First-principles data

| formula | space group | functional | remark | result |
|---|---|---|---|---|
| Au(111)/spinel-structured MgAl2O4(001) stack | - | r2SCAN+rVV10 with HSE06 band edges | - | electron barrier 3.93 eV |
| MgI2/PbBi2Te4 van der Waals heterostructure | - | r2SCAN+rVV10 with HSE06 band edges | this method failed a lab check: barrier for holes | hole barrier from the lower sheet into the upper 1.23 eV |
| R-3m GaGeTe(0001) on F-43m ZnSe(111)B, fit 2 | - | r2SCAN+rVV10 with HSE06 band edges | - | valence offset (film less substrate) 0.484 eV; conduction offset (film less substrate) -1.05 eV |
| rhombohedral NdAlO3(10-11) with a 413 MAX phase AlTi4N3(0001) overlayer | - | r2SCAN+rVV10 | - | shortest distance across 2.00 Å; interface dipole 1.56 eV |
| hexagonal ZnO(11-20) with a hexagonal perovskite Ba5Nb4O15(0001) overlayer | - | r2SCAN+rVV10 | - | work of separation 0.883 J/m²; shortest distance across 2.01 Å; interface dipole -1.90 eV |
| tetragonal InBi(001) with an orthorhombic AuSn4(001) overlayer | - | r2SCAN+rVV10 | - | work of separation 0.505 J/m²; shortest distance across 2.95 Å; contact potential -0.140 eV |
| cubic Si(100) with a half-Heusler YNiSb(100) overlayer, fit 2 | - | r2SCAN+rVV10 | - | work of separation 2.29 J/m²; shortest distance across 2.20 Å; interface dipole -1.19 eV |
| orthorhombic GeS(100) on top of rhombohedral RbSmO2(10-11) | - | r2SCAN+rVV10 with HSE06 band edges | 4f levels left out | valence offset (film less substrate) 1.70 eV; conduction offset (film less substrate) -1.50 eV |
| HfSSe/SnS van der Waals heterostructure | - | r2SCAN+rVV10 | - | binding energy 17.3 meV/Å²; spacing 3.34 Å; interface dipole 0.226 eV |
| Ni3Si | Pm-3m | r2SCAN meta-GGA | - | energy given off on taking up solid Mg 0.54 eV per Mg atom; mass that the first step takes up as Mg 10.2 % |
| WTeSe/WSeTe van der Waals heterostructure | - | r2SCAN+rVV10 with HSE06 band edges | - | electron barrier from the lower sheet into the upper -0.677 eV |
| trigonal CdAs2O6(10-12) with an orthorhombic Ba2ZnSb2(010) overlayer, fit 2 | - | r2SCAN+rVV10 | - | work of separation 1.60 J/m²; shortest distance across 2.52 Å; interface dipole -2.68 eV |
| Cu3Au(111) on Y2Si2O7(111) (thortveitite structure) | - | r2SCAN+rVV10 | - | spacing 1.17 Å |
| tetragonal PdSe(001) with an orthorhombic ScGe(010) overlayer | - | r2SCAN+rVV10 | - | shortest distance across 2.32 Å; interface dipole -2.01 eV |
| fcc Au(100)/tetragonal Cu2ZnSiTe4(001) | - | r2SCAN+rVV10 with HSE06 band edges | this method failed a lab check: a barrier's change between two metals on one substrate | electron barrier 0.523 eV; hole barrier 0.355 eV |
| orthorhombic Ni2Ge(100)/rhombohedral KLaO2(10-14) | - | r2SCAN+rVV10 with HSE06 band edges | this method failed a lab check: a barrier's change between two metals on one substrate | electron barrier 2.65 eV; hole barrier 2.48 eV |
| rhombohedral Ga2O3(01-12) with a L10 NbIr(101) overlayer, fit 2 | - | r2SCAN+rVV10 | this method failed a lab check: work of separation | work of separation 2.32 J/m² |
| Ir(001)/shcherbinaite-structured V2O5(001) stack | - | r2SCAN+rVV10 | - | spacing 1.63 Å |
| β-Al0.75Ga1.25O3/β-Al0.75In0.5Ga0.75O3 on β-Ga2O3(−201) | - | a dielectric-dependent hybrid with spin–orbit coupling | this method failed a lab check: barrier for holes | hole barrier from the first layer into the second -0.403 eV |
| Im-3m Na(110) on Fm-3m Co(111) | - | r2SCAN+rVV10 | - | work of separation 1.57 J/m²; shortest distance across 2.81 Å; contact potential -2.15 eV |
| Pm-3m ScAl3(100) on P42/nmc HfO2(001) | - | r2SCAN+rVV10 with HSE06 band edges | this method failed a lab check: a barrier's change between two metals on one substrate | electron barrier 1.40 eV; hole barrier 4.91 eV |
| junction between GaAs and AlxGa1−xAs (x = 0.3125) on a (001) AlAs substrate | - | HSE06 with spin–orbit coupling | - | electron barrier from the first layer into the second 0.232 eV; hole barrier from the first layer into the second 0.188 eV; theoretical first layer's gap 1.27 eV; theoretical second layer's gap 1.69 eV |
| rhombohedral NdAlO3(0001) on top of tetragonal MgF2(101) | - | r2SCAN+rVV10 with HSE06 band edges | 4f levels left out | valence offset (film less substrate) 2.65 eV; conduction offset (film less substrate) -1.31 eV |
| hexagonal WSe2(0001) with a cubic YPd3(111) overlayer | - | r2SCAN+rVV10 | - | shortest distance across 2.66 Å; interface dipole -0.0295 eV |